r²SCAN run on hafnium zirconium titanium oxide HfZrTi2O8 (space group Cmm2, No. 35), phosphorus on the oxygen site (site 2 of 4), 12.5% P doping finished: net spin moment of the cell = 1 μB, largest spin moment on one atom = 0.351 μB
LDA run on W3MoS8 (space group Pmm2), neutral W vacancy (site 3 of 3), 24-atom cell (remark: doubtful: the moment doesn't fit the electron count, so bands are partly filled on this k-mesh) finished: net spin moment of the cell = 0.845 μB, largest spin moment on one atom = 0.168 μB
PBE run on B20 CoGe (space group P2_13, No. 198), neutral germanium-on-cobalt antisite defect, cell size N_atoms = 32 (remark: doubtful: the moment doesn't fit the electron count, so bands are partly filled on this k-mesh) finished: net spin moment of the cell = 1.28 μB, largest spin moment on one atom = 0.103 μB
WC run on α-Si3N4, neutral nitrogen-site vacancy (site 2 of 4), cell size N_atoms = 28 finished: net spin moment of the cell = 1 μB, largest spin moment on one atom = 0.048 μB
PBEsol run on TiGeO4 (space group Cmmm, No. 65), nitrogen on the oxygen site (next to 2 Ge and 1 Ti), 6.25% N doping finished: net spin moment of the cell = 0.998 μB, largest spin moment on one atom = 0.556 μB
PBE run on defect chalcopyrite CdGa2Te4, neutral cadmium-site vacancy, cell size N_atoms = 35 (remark: doubtful) finished: net spin moment of the cell = 0.239 μB, largest spin moment on one atom = 0.021 μB
PBE+D3 run on TeI, selenium on the iodine site (2-fold site) in a sheet, 1 in every 16 substituted (remark: doubtful: the moment doesn't fit the electron count, so bands are partly filled on this k-mesh) finished: net spin moment of the cell = 0.500 μB, largest spin moment on one atom = 0.061 μB
mBJ run on sodium zinc arsenide NaZnAs (space group P4/nmm, No. 129), neutral arsenic-site vacancy, cell size N_atoms = 24 (remark: doubtful: the moment doesn't fit the electron count, so bands are partly filled on this k-mesh) finished: net spin moment of the cell = 0.780 μB, largest spin moment on one atom = 0.051 μB
PBEsol run on BaSrTi2O6 (space group R3m), neutral Ti vacancy (site 1 of 2), 40-atom cell (remark: doubtful: the moment doesn't fit the electron count, so bands are partly filled on this k-mesh) finished: net spin moment of the cell = 3.333 μB, largest spin moment on one atom = 0.348 μB
vdW-DF-cx run on S (space group P3121), Bi substituting for S, 1 in 27 finished: net spin moment of the cell = 1 μB, largest spin moment on one atom = 0.725 μB
PBEsol run on indium aluminum gallium nitride In2AlGaN4 (space group Pm, No. 6), neutral native nitrogen interstitial, cell size N_atoms = 32 finished: net spin moment of the cell = 1.074 μB, largest spin moment on one atom = 0.464 μB
PBEsol run on In2CS (space group P3m1), Ti substituting for In (4-fold site), under +1% of biaxial strain in the (0001) plane (on the ordered crystal's own axes), 1 in 18 (remark: doubtful) finished: net spin moment of the cell = 0.926 μB
r²SCAN run on 3R-LaCuO2, zinc on the copper site, 25% Zn doping finished: net spin moment of the cell = 1 μB, largest spin moment on one atom = 0.132 μB
PBEsol run on Sn3Si3N8 (space group P-6, No. 174), neutral nitrogen-site vacancy (next to 1 Si), cell size N_atoms = 28 (remark: doubtful) finished: net spin moment of the cell = 0.323 μB, largest spin moment on one atom = 0.020 μB
r²SCAN+rVV10 run on W2Mo2S5Se3 (space group P3m1), Sb substituting for W (site 1 of 2), 1 in 6 (remark: doubtful) finished: net spin moment of the cell = 0.110 μB, largest spin moment on one atom = 0.046 μB
PBE run on tungsten molybdenum selenide WMo3Se8 (space group Pmm2, No. 25), iron on the molybdenum site (site 2 of 3), 1 in every 6 substituted finished: net spin moment of the cell = 2 μB, largest spin moment on one atom = 2.020 μB
r²SCAN run on Mg6S2Se3Te (space group P3m1), P substituting for S (site 1 of 2), 1 in 6 (remark: doubtful: the moment doesn't fit the electron count, so bands are partly filled on this k-mesh) finished: net spin moment of the cell = 0.630 μB, largest spin moment on one atom = 0.173 μB
r²SCAN run on CaFCl (space group P4/nmm, No. 129), neutral native chlorine interstitial, +0.75% biaxial strain in the (001) plane, 24-atom supercell (remark: doubtful: the moment doesn't fit the electron count, so bands are partly filled on this k-mesh) finished: net spin moment of the cell = 0.500 μB, largest spin moment on one atom = 0.172 μB
revTPSS run on GeSiO4 (space group C2, No. 5), nitrogen on the oxygen site (site 2 of 5), 1 in every 24 substituted finished: net spin moment of the cell = 1 μB, largest spin moment on one atom = 0.597 μB
PBEsol run on In2BPAs2 (space group I-4m2, No. 119), germanium on the boron site, 1 in every 5 substituted (remark: doubtful) finished: net spin moment of the cell = 0.004 μB, largest spin moment on one atom = 0.000 μB
PBE run on Mg2GeSiN4 (space group P2_1, No. 4), gallium on the silicon site, 1 in every 4 substituted finished: net spin moment of the cell = 0.942 μB, largest spin moment on one atom = 0.074 μB
r²SCAN run on indium aluminum nitride InAlN2 (space group Cm, No. 8), carbon on the nitrogen site (site 2 of 6), 1 in every 18 substituted finished: net spin moment of the cell = 1 μB, largest spin moment on one atom = 0.406 μB
PBE run on MgZn5Se3Te3 (space group P3m1, No. 156), neutral hydrogen interstitial, cell size N_atoms = 36 (remark: doubtful) finished: net spin moment of the cell = 0.123 μB, largest spin moment on one atom = 0.021 μB
PBEsol run on SnSi7C6Ge2 (space group Pm), Fe substituting for Si (site 6 of 7), 14.3% Fe (remark: doubtful: the cells may differ in a second way, such as a distortion that only some of them made, so their differences needn't come from the stated change) finished: net spin moment of the cell = 1.998 μB, largest spin moment on one atom = 1.639 μB